DFT results

MgCa₂S₃ (space group Immm) by PBEsol -> transverse speed of sound in a polycrystal 3.998 km/s, elastic Debye temperature 479.9 K